Calculated properties

Task: estimate the r²SCAN result for Sc at the Σ9 (221)[1-10] symmetric tilt grain boundary in bcc Mo (one solute atom per 0.89 nm²) (remark: not checked against measurements).
Answer: energy change on moving the solute from a substitutional site in bulk Mo to its most stable site on either fracture surface -1.65 eV